{"compound": "cubic CaZrF6", "space_group": "Fm-3m", "system": "+0.8% biaxial strain in the (001) plane", "method": "AM05", "energy difference ΔE with respect to the unstrained lattice [meV/atom]": 1.346, "average in-plane stress (σxx + σyy)/2 (tensile > 0) [GPa]": 1.353}
{"compound": "trigonal AlB3P2As2", "space_group": "P3m1", "system": "-2% biaxial strain in the (0001) plane", "method": "PET-OMat-S (machine-learned potential)", "energy difference ΔE with respect to the unstrained lattice [meV/atom]": 8.857, "average in-plane stress (σxx + σyy)/2 (tensile > 0) [GPa]": -4.790}
{"compound": "trigonal Ga3P2As", "space_group": "P3m1", "system": "-2.25% biaxial strain in the (0001) plane, other dimensions held", "method": "WC", "energy difference ΔE with respect to the unstrained lattice [meV/atom]": 14.57, "average in-plane stress (σxx + σyy)/2 (tensile > 0) [GPa]": -5.083}
{"compound": "tetragonal PtAu4", "space_group": "I4/m", "system": "-0.75% biaxial strain in the (100) plane", "method": "EAM (force field)", "energy difference ΔE with respect to the unstrained lattice [meV/atom]": 0.980, "average in-plane stress (σxx + σyy)/2 (tensile > 0) [GPa]": -1.165}
{"compound": "Ge2SSe3", "space_group": "Cm", "system": "-3.6% biaxial strain in the (001) plane", "method": "PBEsol+D3(BJ)", "energy difference ΔE with respect to the unstrained lattice [meV/atom]": 18.47, "average in-plane stress (σxx + σyy)/2 (tensile > 0) [GPa]": -3.327}
{"compound": "HgBe3S2Se2", "space_group": "Pmm2", "system": "+0.8% biaxial strain in the (001) plane", "method": "SCAN+rVV10", "energy difference ΔE with respect to the unstrained lattice [meV/atom]": 0.850, "average in-plane stress (σxx + σyy)/2 (tensile > 0) [GPa]": 0.959}
{"compound": "monoclinic HgZn2CdSSe3", "space_group": "Cm", "system": "+1.5% biaxial strain in the (001) plane, other dimensions held", "method": "PET-OMat-S (machine-learned potential)", "energy difference ΔE with respect to the unstrained lattice [meV/atom]": 4.007, "average in-plane stress (σxx + σyy)/2 (tensile > 0) [GPa]": 1.602}
{"compound": "Rb2NaP", "space_group": "P63/mmc", "system": "-1.5% biaxial strain in the (0001) plane", "method": "PBEsol", "energy difference ΔE with respect to the unstrained lattice [meV/atom]": 1.756, "average in-plane stress (σxx + σyy)/2 (tensile > 0) [GPa]": -0.533}
{"compound": "cubic BaY2O4", "space_group": "Fd-3m", "system": "+2.25% biaxial strain in the (110) plane", "method": "r²SCAN", "energy difference ΔE with respect to the unstrained lattice [meV/atom]": 9.002, "average in-plane stress (σxx + σyy)/2 (tensile > 0) [GPa]": 3.817}
{"compound": "tetragonal Mg2AgAlSe4", "space_group": "I-42m", "system": "+2.4% biaxial strain in the (001) plane, other dimensions held", "method": "TPSS", "energy difference ΔE with respect to the unstrained lattice [meV/atom]": 9.410, "average in-plane stress (σxx + σyy)/2 (tensile > 0) [GPa]": 2.321}
{"compound": "Ta2Nb2CN", "space_group": "P3m1", "system": "-2% biaxial strain in the (11-20) plane", "method": "PET-OMat-S (machine-learned potential)", "energy difference ΔE with respect to the unstrained lattice [meV/atom]": 16.24, "average in-plane stress (σxx + σyy)/2 (tensile > 0) [GPa]": -9.595}
{"compound": "ZrS2", "space_group": "P63mc", "system": "-4.5% biaxial strain in the (0001) plane", "method": "BEEF-vdW", "energy difference ΔE with respect to the unstrained lattice [meV/atom]": 49.55, "average in-plane stress (σxx + σyy)/2 (tensile > 0) [GPa]": -7.542}
{"compound": "monoclinic Ga4NP2As", "space_group": "Cm", "system": "+1.2% biaxial strain in the (001) plane", "method": "PBEsol", "energy difference ΔE with respect to the unstrained lattice [meV/atom]": 2.695, "average in-plane stress (σxx + σyy)/2 (tensile > 0) [GPa]": 1.958}
{"compound": "chalcopyrite AgGaTe2", "system": "+2.4% shear strain between [100] and [001]", "method": "PBEsol", "energy difference ΔE with respect to the unstrained lattice [meV/atom]": 1.319, "shear stress component [GPa]": 0.590}
{"compound": "orthorhombic SrSnO3", "space_group": "Cmcm", "system": "+1.6% uniaxial strain along [100]", "method": "CHGNet 0.3.0+D3(BJ) (machine-learned potential)", "energy difference ΔE with respect to the unstrained lattice [meV/atom]": 2.096, "applied uniaxial stress (σ > 0 for tension) [GPa]": 3.208}
{"compound": "cristobalite-type AlPO4", "space_group": "I-4", "system": "+2.25% uniaxial strain along [100]", "method": "LDA", "energy difference ΔE with respect to the unstrained lattice [meV/atom]": 0.873, "applied uniaxial stress (σ > 0 for tension) [GPa]": 0.910}
{"compound": "monoclinic Al2Se5", "space_group": "C2/m", "system": "-3% uniaxial strain along [010]", "method": "SCAN+rVV10", "energy difference ΔE with respect to the unstrained lattice [meV/atom]": 7.013, "applied uniaxial stress (σ > 0 for tension) [GPa]": -3.002}
{"compound": "CsRbAuF6", "space_group": "Cm", "system": "+3% biaxial strain in the (010) plane, other dimensions held", "method": "r²SCAN", "energy difference ΔE with respect to the unstrained lattice [meV/atom]": 4.882, "average in-plane stress (σxx + σyy)/2 (tensile > 0) [GPa]": 1.263}
{"compound": "orthorhombic LaYO3", "space_group": "Pnma", "system": "-2.4% biaxial strain in the (001) plane", "method": "PBEsol", "energy difference ΔE with respect to the unstrained lattice [meV/atom]": 12.92, "average in-plane stress (σxx + σyy)/2 (tensile > 0) [GPa]": -5.923}
{"compound": "orthorhombic Y2S2Se", "space_group": "Immm", "system": "+2.25% shear strain between [010] and [100]", "method": "r²SCAN", "energy difference ΔE with respect to the unstrained lattice [meV/atom]": 1.259, "shear stress component [GPa]": 0.650}
{"compound": "tetragonal Ba3PtO4", "space_group": "I4/mmm", "system": "-1% biaxial strain in the (001) plane", "method": "PBEsol", "energy difference ΔE with respect to the unstrained lattice [meV/atom]": 3.648, "average in-plane stress (σxx + σyy)/2 (tensile > 0) [GPa]": -3.377}
{"compound": "α-Co", "space_group": "P63/mmc", "system": "+1.5% shear strain between [1-100] and [0001]", "method": "PET-OMat-S (machine-learned potential)", "energy difference ΔE with respect to the unstrained lattice [meV/atom]": 0.608, "shear stress component [GPa]": 1.206}
{"compound": "trigonal AgAlS2", "space_group": "P3m1", "system": "+1.5% biaxial strain in the (11-20) plane, other dimensions held", "method": "PBEsol", "energy difference ΔE with respect to the unstrained lattice [meV/atom]": 5.193, "average in-plane stress (σxx + σyy)/2 (tensile > 0) [GPa]": 3.076}
{"compound": "NbP2", "space_group": "C2/m", "system": "-1% biaxial strain in the (001) plane", "method": "HSE06", "energy difference ΔE with respect to the unstrained lattice [meV/atom]": 3.473, "average in-plane stress (σxx + σyy)/2 (tensile > 0) [GPa]": -3.462}